Calculated properties

When a Zn atom (bonded to 4 O; 2.46 Å from the defect) at interstitial H (charge +1; as a hydroxyl; nearest metals Zn at 2.3 Å, Zn at 2.5 Å, In at 2.5 Å, In at 2.6 Å and In at 2.8 Å) in InGaZnO₄ with an amorphous structure is calculated with DFT-r2SCAN (remark: such values missed their lab check; a learned potential made the glass), the C_Q (e²qQ/h) of ⁶⁷Zn is -22.5 MHz and the η (EFG) is 0.49.